Computed values

a-Ga-Zn-O (cation ratio Ga:Zn = 2:1), O atom (bonded to 2 Ga and 1 Zn; 2.95 Å from the defect) at an O vacancy (charge 0; the missing O was bonded to 2 Ga and 1 Zn; nearest metals Ga at 1.5 Å, Ga at 1.6 Å, Zn at 3.3 Å, Ga at 3.3 Å and Ga at 3.5 Å)
functional: r²SCAN
remark: such values missed their lab check; a learned potential made the glass
¹⁷O NMR quadrupolar coupling parameter C_Q: 3.86 MHz
quadrupolar asymmetry parameter η_Q: 0.44

a-In-Ga-O (cation ratio In:Ga = 1:2), O atom (bonded to 3 Ga; 3.56 Å from the defect) at an O vacancy holding one H (charge -1; as H on metal; the missing O was bonded to 1 In and 2 Ga; nearest metals Ga at 1.8 Å, In at 2.1 Å, Ga at 2.4 Å, In at 3.0 Å and Ga at 3.6 Å)
functional: HSE06 on r²SCAN geometries
remark: such values missed their lab check; a learned potential made the glass; it may ionize in a larger cell; metals trap two of the electrons, and in HSE06 such forms are almost never as stable as charge +1
¹⁷O NMR quadrupolar coupling parameter C_Q: 5.94 MHz

a-InGaZnO (In:Ga:Zn = 3:2:1), O atom (bonded to 3 In and 1 Ga; 3.27 Å from the defect) at an O vacancy holding one H (charge -1; as H on metal; the missing O was bonded to 1 In, 2 Ga and 1 Zn; nearest metals Ga at 1.8 Å, In at 1.9 Å, Ga at 2.3 Å, Zn at 2.3 Å and Ga at 3.5 Å)
functional: r²SCAN
remark: such values missed their lab check; a learned potential made the glass; metals trap two of the electrons, and in HSE06 such forms are almost never as stable as charge +1
¹⁷O NMR quadrupolar coupling parameter C_Q: 2.74 MHz
quadrupolar asymmetry parameter η_Q: 0.36

non-crystalline InGaZnO4 formed by cooling at 3 kelvin per picosecond, O atom (bonded to 1 In, 1 Ga and 1 Zn; 3.64 Å from the defect) at an O vacancy (charge +2; the missing O was bonded to 2 In and 2 Zn; nearest metals Zn at 2.1 Å, In at 2.2 Å, In at 2.3 Å, Zn at 2.5 Å and Ga at 2.7 Å)
functional: r²SCAN
remark: such values missed their lab check; a learned potential made the glass; includes a lasting rearrangement of the glass
¹⁷O NMR quadrupolar coupling parameter C_Q: 3.68 MHz
quadrupolar asymmetry parameter η_Q: 0.33

amorphous In-Ga-Zn oxide (In:Ga:Zn = 5:1:3), O atom (bonded to 2 In, 1 Ga and 1 Zn; to 1 In, 1 Ga and 2 Zn without the defect; 1.74 Å from the defect) at an O vacancy holding one H (charge +1; as H on metal; the missing O was bonded to 2 In and 2 Zn; nearest metals In at 1.9 Å, Zn at 2.0 Å, Zn at 2.4 Å, In at 2.6 Å and Ga at 3.5 Å)
functional: r²SCAN
remark: such values missed their lab check; a learned potential made the glass; the sign means little, as η is near 1
¹⁷O NMR quadrupolar coupling parameter C_Q: 2.46 MHz
quadrupolar asymmetry parameter η_Q: 0.92

amorphous In-Ga-Zn oxide (In:Ga:Zn = 4:1:1), O atom (bonded to 3 In and 2 Zn at 2.18 to 2.34 Å), defect-free, quenched sample 6
functional: HSE06 on r²SCAN geometries
remark: such values missed their lab check; a learned potential made the glass; the sign means little, as η is near 1
¹⁷O NMR quadrupolar coupling parameter C_Q: -2.46 MHz

a-InGaZnO (In:Ga:Zn = 5:1:6), O atom (bonded to 3 In and 2 Zn; 2.65 Å from the defect) at an O vacancy (charge +2; the missing O was bonded to 1 In, 1 Ga and 2 Zn; nearest metals Zn at 1.9 Å, Zn at 2.2 Å, Ga at 2.4 Å, In at 2.6 Å and Zn at 3.1 Å)
functional: HSE06 on r²SCAN geometries
remark: such values missed their lab check; a learned potential made the glass
¹⁷O NMR quadrupolar coupling parameter C_Q: 3.57 MHz

a-In-Ga-O (cation ratio In:Ga = 2:1), O atom (bonded to 2 In and 1 Ga at 1.84 to 2.11 Å), pristine, quenched model 8
functional: HSE06 on r²SCAN geometries
remark: such values missed their lab check; a learned potential made the glass
¹⁷O NMR quadrupolar coupling parameter C_Q: 4.87 MHz